DFT results

| compound | space group | theory | result | experiment |
|---|---|---|---|---|
| BaS<sub>3</sub> (barium trisulfide) | P-42<sub>1</sub>m | r2SCAN | theoretical density 3.85 g/cm3; E<sub>hull</sub> (compound itself excluded from the hull) -28 meV atom⁻¹; E<sub>coh</sub> per atom 4.01 eV atom⁻¹ | density = 3.94 g/cm³ (single crystal, X-ray density, X-ray diffraction) |
| LiSrLaI<sub>6</sub> | P-31c | r2SCAN | theoretical density 4.28 g/cm3; E<sub>coh</sub> per atom 3.36 eV atom⁻¹ | - |
| Ru2RhB4 | R-3m | r2SCAN | theoretical density 8.56 g/cm3; E<sub>coh</sub> per atom 6.43 eV atom⁻¹; density of states at the Fermi energy 0.249 per eV per atom | - |
| LuPO4 | Cmcm | r2SCAN | theoretical density 5.79 g/cm3; E<sub>coh</sub> per atom 6.34 eV atom⁻¹ | LuPO4 (I41/amd): density = 6.5 g/cm³ (single crystal, Ce-activated) |
| Mg<sub>6</sub>SbPN<sub>2</sub> | R32 | r2SCAN | theoretical density 3.52 g/cm3; E<sub>coh</sub> per atom 3.38 eV atom⁻¹ | - |
| NbWO<sub>5</sub>(ClO<sub>2</sub>) | P-1 | r²SCAN+rVV10 | theoretical density 5.09 g/cm3; E<sub>hull</sub> (compound itself excluded from the hull) 113 meV atom⁻¹; E<sub>coh</sub> per atom 5.52 eV atom⁻¹ | - |
| Li<sub>2</sub>ZnSi | F-43m | r2SCAN | theoretical density 3.29 g/cm3; E<sub>hull</sub> (compound itself excluded from the hull) 32 meV atom⁻¹; E<sub>coh</sub> per atom 2.61 eV atom⁻¹ | - |
| NbSe2I2 | C2/m | r²SCAN+rVV10 | theoretical density 4.24 g/cm3; E<sub>hull</sub> (compound itself excluded from the hull) 116 meV atom⁻¹; E<sub>coh</sub> per atom 3.58 eV atom⁻¹ | - |
| Th<sub>2</sub>O(PO<sub>4</sub>)<sub>2</sub> (dithorium oxide phosphate) | Cmce | r2SCAN | theoretical density 5.15 g/cm3; E<sub>hull</sub> (compound itself excluded from the hull) 9 meV atom⁻¹; E<sub>coh</sub> per atom 6.69 eV atom⁻¹ | - |
| RhAsS | P2<sub>1</sub>3 | r²SCAN+rVV10 | theoretical density 7.18 g/cm3; E<sub>hull</sub> (compound itself excluded from the hull) 7 meV atom⁻¹; E<sub>coh</sub> per atom 4.75 eV atom⁻¹ | RhAsS (pyrite type, Pa-3): density = 7.22 g/cm³ (298 K, X-ray density) |
| MgCdGeSe<sub>4</sub> | Pnma | r2SCAN | theoretical density 4.96 g/cm3; E<sub>hull</sub> (compound itself excluded from the hull) 16 meV atom⁻¹; E<sub>coh</sub> per atom 3.16 eV atom⁻¹ | - |
| Fe3PtN | Pm-3m | r2SCAN | theoretical density 10.99 g/cm3; E<sub>hull</sub> (compound itself excluded from the hull) -13 meV atom⁻¹; E<sub>coh</sub> per atom 5.11 eV atom⁻¹; density of states at the Fermi energy 0.66 per eV per atom | - |